First-principles data

amorphous In-Ga-Zn oxide (In:Ga:Zn = 10:1:1), O atom (of a hydroxyl; neighbours In at 2.15 Å (which has 5 O), In at 2.16 Å (5 O), In at 2.33 Å (6 O); H at 0.968 Å; 0.97 Å from the defect) at interstitial H (charge +1; as a hydroxyl; nearest metals In at 2.7 Å, In at 2.7 Å, In at 2.9 Å, Zn at 3.1 Å and In at 3.1 Å), 1 eV broadening, energy scale calibrated to ZnO's measured peak by LAK with a full core hole on r2SCAN geometries (remark: such values missed their lab check; a learned potential made the glass) => onset of the O K-edge absorption (where the cross-section reaches 0.25 Mb) 533.63 eV, centroid of the O K-edge absorption (over 528 to 548 eV) 539.37 eV, peak energy of the O K-edge absorption (1st of 3 peaks) 535.5 eV, peak energy of the O K-edge absorption (2nd of 3 peaks) 538.8 eV, peak energy of the O K-edge absorption (3rd of 3 peaks) 541.4 eV
a-InGaZnO₄ obtained at a quenching rate of 270 K ps⁻¹, hydroxyl's O at interstitial H (charge +1) by LAK with a full core hole on r2SCAN geometries (remark: such values missed their lab check; a learned potential made the glass; some sites include a lasting rearrangement of the glass) => onset of the O K-edge absorption (where the cross-section reaches 0.25 Mb, with 1 eV broadening, calibrated to ZnO's measured peak, mean over the 6 sites where it's bonded to 1 In, 1 Ga and 1 Zn) 533.81 eV, onset of the O K-edge absorption (where the cross-section reaches 0.25 Mb, with 1 eV broadening, calibrated to ZnO's measured peak, mean over the 6 sites where it's bonded to 1 In and 2 Zn) 533.38 eV, centroid of the O K-edge absorption (over 528 to 548 eV, with 1 eV broadening, calibrated to ZnO's measured peak, mean over 36 sites) 539.38 eV, centroid of the O K-edge absorption (over 528 to 548 eV, with 1 eV broadening, calibrated to ZnO's measured peak, lowest of 36 sites) 538.79 eV, centroid of the O K-edge absorption (over 528 to 548 eV, with 1 eV broadening, calibrated to ZnO's measured peak, highest of 36 sites) 540.02 eV, scatter (1σ) of the centroid of the O K-edge absorption (over 36 sites) 0.30 eV
amorphous In-Ga-Zn oxide (In:Ga:Zn = 3:2:1), O atom (neighbours Zn at 2.00 Å (which has 4 O), In at 2.08 Å (5 O), In at 2.23 Å (6 O), In at 2.27 Å (6 O)), defect-free, quenched sample 7, 1 eV broadening, energy scale calibrated to ZnO's measured peak by r2SCAN with half a core hole (remark: such values missed their lab check; a learned potential made the glass) => onset of the O K-edge absorption (where the cross-section reaches 0.25 Mb) 531.68 eV, centroid of the O K-edge absorption (over 528 to 548 eV) 538.40 eV, peak energy of the O K-edge absorption (1st of 4 peaks) 533.4 eV, peak energy of the O K-edge absorption (2nd of 4 peaks) 537.6 eV, peak energy of the O K-edge absorption (3rd of 4 peaks) 539.5 eV, peak energy of the O K-edge absorption (4th of 4 peaks) 543.0 eV
amorphous oxide with a metal composition of In:Ga:Zn = 5:1:3, O atom (neighbours Zn at 1.97 Å (which has 4 O), Zn at 1.99 Å (4 O), In at 2.07 Å (5 O), In at 2.20 Å (6 O)), pristine structure from quench run 6, 1 eV line broadening, absolute energy scale set by the measured peak of ZnO by r2SCAN with a full core hole (remark: such values missed their lab check; a learned potential made the glass) => onset of the O K-edge absorption (where the cross-section reaches 0.25 Mb) 532.08 eV, centroid of the O K-edge absorption (over 528 to 548 eV) 538.40 eV, peak energy of the O K-edge absorption (1st of 2 peaks) 535.4 eV, peak energy of the O K-edge absorption (2nd of 2 peaks) 537.7 eV
amorphous oxide with a metal composition of In:Ga:Zn = 3:1:1, O atom (neighbours Ga at 1.89 Å (which has 4 O), In at 2.17 Å (6 O), In at 2.20 Å (6 O), In at 2.29 Å (5 O)), pristine structure from quench run 6, 1 eV line broadening, absolute energy scale set by the measured peak of ZnO by r2SCAN with a full core hole (remark: such values missed their lab check; a learned potential made the glass) => onset of the O K-edge absorption (where the cross-section reaches 0.25 Mb) 531.81 eV, centroid of the O K-edge absorption (over 528 to 548 eV) 538.69 eV, peak energy of the O K-edge absorption (1st of 3 peaks) 533.6 eV, peak energy of the O K-edge absorption (2nd of 3 peaks) 538.1 eV, peak energy of the O K-edge absorption (3rd of 3 peaks) 544.3 eV
amorphous ternary oxide containing gallium and zinc in a mole ratio of 5 to 1, O atom (neighbours Ga at 1.89 Å (which has 4 O), Ga at 1.91 Å (5 O), Ga at 2.05 Å (5 O); 2.55 Å from the defect) at an O vacancy (charge +2; the missing O was bonded to 3 Ga and 1 Zn; nearest metals Ga at 1.9 Å, Ga at 2.3 Å, Zn at 2.5 Å, Ga at 2.8 Å and Ga at 3.0 Å), broadening width 1 eV, energies corrected to reproduce the experimental peak in ZnO by LAK with a full core hole on r2SCAN geometries (remark: such values missed their lab check; a learned potential made the glass; includes a lasting rearrangement of the glass) => onset of the O K-edge absorption (where the cross-section reaches 0.25 Mb) 532.53 eV, centroid of the O K-edge absorption (over 528 to 548 eV) 538.42 eV, peak energy of the O K-edge absorption (1st of 3 peaks) 534.2 eV, peak energy of the O K-edge absorption (2nd of 3 peaks) 536.5 eV, peak energy of the O K-edge absorption (3rd of 3 peaks) 546.9 eV
amorphous ternary oxide containing indium and zinc in a mole ratio of 1 to 5, O atom (neighbours Zn at 2.00 Å (which has 5 O), Zn at 2.02 Å (5 O), Zn at 2.06 Å (4 O), Zn at 2.17 Å (5 O), In at 2.17 Å (6 O)), pristine structure from quench run 3, 1 eV line broadening, absolute energy scale set by the measured peak of ZnO by LAK with a full core hole on r2SCAN geometries (remark: such values missed their lab check; a learned potential made the glass) => onset of the O K-edge absorption (where the cross-section reaches 0.25 Mb) 532.01 eV, centroid of the O K-edge absorption (over 528 to 548 eV) 538.82 eV, peak energy of the O K-edge absorption (1st of 2 peaks) 533.9 eV, peak energy of the O K-edge absorption (2nd of 2 peaks) 539.3 eV
amorphous ternary oxide containing gallium and zinc in a mole ratio of 1 to 5, O atom (neighbours Ga at 1.77 Å (which has 3 O), Zn at 1.96 Å (4 O), Zn at 2.02 Å (4 O); 1.86 Å from the defect) at an O vacancy (charge +2; the missing O was bonded to 1 Ga and 2 Zn; nearest metals Zn at 2.0 Å, Ga at 2.0 Å, Zn at 2.5 Å, Zn at 3.2 Å and Ga at 3.2 Å), broadening width 1 eV, energies corrected to reproduce the experimental peak in ZnO by r2SCAN with a full core hole (remark: such values missed their lab check; a learned potential made the glass) => onset of the O K-edge absorption (where the cross-section reaches 0.25 Mb) 530.92 eV, centroid of the O K-edge absorption (over 528 to 548 eV) 538.66 eV, peak energy of the O K-edge absorption (1st of 5 peaks) 532.5 eV, peak energy of the O K-edge absorption (2nd of 5 peaks) 534.5 eV, peak energy of the O K-edge absorption (3rd of 5 peaks) 537.5 eV, peak energy of the O K-edge absorption (4th of 5 peaks) 543.1 eV